DFT results

## Nb<sub>2</sub>W<sub>2</sub>O<sub>11</sub> (R-3m), sheet, 2-layer
rVV10 results
cleavage energy E<sub>cl</sub>: 0.59 J m⁻²